{"compound": "NiTa3Nb2Ru6", "space_group": "P4mm", "method": "DFT-PBEsol", "volume [Å³/atom]": 15.0}
{"compound": "Ta2VWC3", "space_group": "Cm", "method": "PET-OMat-S (machine-learned potential)", "volume [Å³/atom]": 11.7}
{"compound": "Be3HgS4", "space_group": "P-43m", "method": "DFT-HSE06", "volume [Å³/atom]": 16.9}
{"compound": "Sn2GeS6", "space_group": "R-3", "system": "external pressure of 2 GPa", "method": "r²SCAN+rVV10", "volume [Å³/atom]": 20.7}
{"compound": "Li3Sc3Pd2PtSi3", "space_group": "Imm2", "method": "DFT-r2SCAN", "volume [Å³/atom]": 14.8}
{"compound": "La6Co2Ni", "space_group": "P-31m", "method": "DFT-r2SCAN", "volume [Å³/atom]": 31.8}
{"compound": "Ca2GeS4", "space_group": "P2_1/m", "method": "DFT-PBEsol", "volume [Å³/atom]": 22.1}
{"compound": "Pt2Co3Si4", "space_group": "P3m1", "method": "DFT-HSE06", "volume [Å³/atom]": 13.4}
{"compound": "Ge3SeTe2", "space_group": "P3m1", "method": "vdW-DF3-opt2", "volume [Å³/atom]": 25.8}
{"compound": "Cd5BeS3Se3", "space_group": "P3m1", "method": "DFT-r2SCAN", "volume [Å³/atom]": 25.3}
{"compound": "TaW5Cr", "space_group": "Fmm2", "method": "DFT-r2SCAN", "volume [Å³/atom]": 15.6}
{"compound": "TiVFeCo", "space_group": "F-43m", "system": "(001) biaxial strain, ε = -1.6%", "method": "DFT-PBEsol", "volume [Å³/atom]": 11.9}